First-principles data

hybrid DFT (HSE06) gives Tl_Si in diamond cubic elemental silicon (space group Fd-3m) (charge 0, spin 1/2, about C3v symmetry, nucleus: Si with 3 Si at 2.33 Å and 1 Tl at 2.64 Å, with the most spin) (remark: probably depends on the cell's size; the isotropic part lacks core polarization) an isotropic HFCC of ²⁹Si of -38.4 MHz and an anisotropic ²⁹Si hyperfine constant b (A∥ = a + 2b) of -27.9 MHz.